Simulation summary

According to r2SCAN, SmNi4Sn2 (I4/mcm) has a states at Fermi level with spin-orbit coupling of 0.59 per eV per atom. At the r2SCAN+U level, CaEuFeNbO6 (F-43m) shows a permittivity at 633 nm (ε1) of 5.3 and a permittivity at 633 nm (ε2) of 0.83. According to r2SCAN, CrMnAs2 (P-3m1) has a states at the Fermi level of 0.35 per eV per atom. According to r2SCAN, UPSe (P4/nmm) has a states at the Fermi level of 0.63 per eV per atom. According to r2SCAN, Ca2Rh2Tl3 (C2/m) has a permittivity at 633 nm (ε1) of -2.2 and a permittivity at 633 nm (ε2) of 19. At the r2SCAN level, Ni5RuGa6 (Cmmm) shows a field gradient Vzz (Ru) of -1.47 ×10²¹ V/m², a field gradient's asymmetry (Ru) of 0.72, a quadrupole coupling size (Ru) of 16.3 MHz and a highest NQR line (Ru) of 4.53 MHz. At the r2SCAN level, the Mössbauer signal from 237Np nuclei in RbLiNpBr5 (C2/c) shows an isomer shift against NpAl2 (Np) of 29 mm/s. According to r2SCAN+U+rVV10, CuMn5O12 (C2/m) has an electron mass within layers of 3.6 m_e, an electron density of states mass of 5.7 m_e, an effective density of conduction states at 300 K of 3.4e+20 per cm³, a distance to the next conduction band of its spin of 2.21 eV, a distance to the conduction bottom of the other spin of 0.51 eV and a hole mass of 7.4 m_e. At the r2SCAN level, YZr4N6 (Cmcm) shows an interband ε2 (0.5 eV) of 8.1, an interband ε2 (0.75 eV) of 13, an interband ε2 (1 eV) of 11, an interband ε2 (1.25 eV) of 5.7, an interband ε2 (1.5 eV) of 2.6 and an interband ε2 (2 eV) of 0.86. According to r2SCAN+rVV10, Cs2SrU3Se8 (R3m) has a mean electron effective mass of 3.30 electron masses. At the r2SCAN level, Ag3Zn (I4/mmm) shows a wavelength (dip in reflectance) of 450 nm and a reflectance (dip in reflectance) of 56 %. According to r2SCAN, Sc5Mg2NiPd2 (P4/mbm) has a plasma frequency of 2.65 eV, a rms Fermi velocity of 2.66 ×10⁵ m/s, a resistivity times mean free path of 20.7 ×10⁻¹⁶ Ω m², a lowest plasma frequency of 2.37 eV, a highest plasma frequency of 3.12 eV and a resistivity times mean free path along best axis of 17.6 ×10⁻¹⁶ Ω m². According to r2SCAN+rVV10 shifted to the HSE06 gap, Li3DyEr2Te6 (C2/m) has a refractive index at 589 nm (perpendicular to the ab plane) of 2.95, a refractive index at 589 nm (along b) of 3.21 and a refractive index at 589 nm (along a) of 3.21. According to r2SCAN, Al2Mo3O12 (Pbcn) has a field gradient Vzz (Al) of 0.097 ×10²¹ V/m², a field gradient's asymmetry (Al) of 0.55, a quadrupole coupling size (Al) of 0.345 MHz and a highest NQR line (Al) of 0.098 MHz. At the r2SCAN level, Yb3Ir3Ga8 (Immm) shows a plasma frequency of 2.94 eV, a rms Fermi velocity of 2.60 ×10⁵ m/s, a resistivity times mean free path of 18.7 ×10⁻¹⁶ Ω m², a lowest plasma frequency of 2.26 eV, a highest plasma frequency of 3.38 eV and a resistivity times mean free path along best axis of 14.3 ×10⁻¹⁶ Ω m². According to r2SCAN, PbGeO3 (Pm-3m) has a formation energy of -1.47 eV per atom. At the r2SCAN level, VW (Cmmm) shows a field gradient Vzz (V) of -1.69 ×10²¹ V/m², a field gradient's asymmetry (V) of 0.54, a quadrupole coupling size (V) of 2.13 MHz, a highest NQR line (V) of 0.442 MHz, a field gradient Vzz (W) of 10.5 ×10²¹ V/m² and a field gradient's asymmetry (W) of 0.73. At the HSE06 level, YICl (C2/m) shows a sizes of the largest moments within atomic spheres (Y) of 0.34 μB. At the r2SCAN level, Ba3MgZn (Cmcm) shows a width of hyperbolic range of 0.00 eV and a mean interband ε2 from 800 to 2500 nm of 26. At the HSE06 + spin-orbit coupling level, Ag2HgGeTeSe3 (Cm) shows a mean electron effective mass of 0.09 electron masses. According to r2SCAN+U, Rb2NaCrOF5 (Fmm2) has a nearest neighbours (Cr–O) of 1.68 Å, a nearest neighbours (Cr–F) of 1.89 Å, a nearest neighbours (Na–F) of 2.28 Å and a nearest neighbours (Rb–F) of 2.92 Å. According to r2SCAN+U, EuIn2P2 (P63/mmc) has a mean spins with what they induce (Eu) of 6.98 μB. According to r2SCAN+U shifted to the HSE06 gap, CsIn2MoF8 (P-1) has a refractive index at 589 nm (at 41° from a) of 1.57, a refractive index at 589 nm (at 51° from b) of 1.59 and a refractive index at 589 nm (at 28° from c) of 1.71. At the r2SCAN+rVV10 level, NiTeSe (Cm) shows a unscreened plasma energy of free electrons of 3.16 eV, a least unscreened plasma energy over polarisations of 2.39 eV, a lowest plasmon of 4.86 eV, a width of clear window above plasmon of 0.00 eV, a plasmonic quality −ε1/ε2 at 633 nm of 0.23 and a sunlight absorbed by an opaque piece of 41 %. According to r2SCAN, Sc3RuIn3Si2 (P-62m) has an electrons per atom (filled shells, Sc 3d) of 1.8, a band centre from the Fermi level (filled shells, Sc 3d) of -1.97 eV, an electrons per atom (filled shells, Ru 4d) of 7.6, a band centre from the Fermi level (filled shells, Ru 4d) of -1.77 eV, an electrons per atom (filled shells, In 5s) of 1.0 and a band centre from the Fermi level (filled shells, In 5s) of -6.50 eV. At the r2SCAN+rVV10 level, Y4SiBiSe2 (P2/m) shows an absorption of a small sphere in water (400 to 700 nm) of 14 μm²/μm³ and an absorption of a small sphere in water (700 to 1350 nm) of 6.5 μm²/μm³. According to r2SCAN, BaYb(CN2)Cl2 (Cm) has a field gradient Vzz (Ba) of -4.34 ×10²¹ V/m², a field gradient's asymmetry (Ba) of 0.60, a quadrupole coupling size (Ba) of 24.8 MHz, a highest NQR line (Ba) of 13.1 MHz, a field gradient Vzz (C) of -4.10 ×10²¹ V/m² and a field gradient's asymmetry (C) of 0.04. At the r2SCAN level, Pt2GaSn (P21/m) shows a width of hyperbolic range of 0.00 eV and a mean interband ε2 from 800 to 2500 nm of 23. At the r2SCAN+rVV10 level, Cs2Zn3SnAs4 (C222) shows an electrons per atom (filled shells, Sn 5p) of 2.5, an electrons per atom (filled shells, As 4s) of 1.8, a band centre from the valence band top (filled shells, As 4s) of -10.34 eV, an electrons per atom (filled shells, As 4p) of 4.3 and a band centre from the valence band top (filled shells, As 4p) of -2.36 eV. At the r2SCAN level, ordered Hf0.25Zr0.75P (Pm-3m) shows a unscreened plasma energy of free electrons of 6.69 eV, a lowest plasmon of 19.05 eV, a plasmonic quality −ε1/ε2 at 633 nm of 0.12, a sunlight absorbed by an opaque piece of 39 %, a daylight through a 10 nm film of 45 % and a mean interband ε2 from 800 to 2500 nm of 14. According to r2SCAN, CsRe6S8Br3 (P21/c) has an energy above hull of 2 meV/atom, a cohesive energy of 4.93 eV/atom, a density of 6.27 g/cm³ and a formation energy with spin-orbit coupling of -0.815 eV/atom. At the r2SCAN level, Ti2PdIn (P4/mmm) shows an absorption of a small sphere in water (400 to 700 nm) of 14 μm²/μm³ and an absorption of a small sphere in water (700 to 1350 nm) of 5.3 μm²/μm³.